Ni3Ti5 (P4/mmm) / r²SCAN / E_form -0.30 eV/atom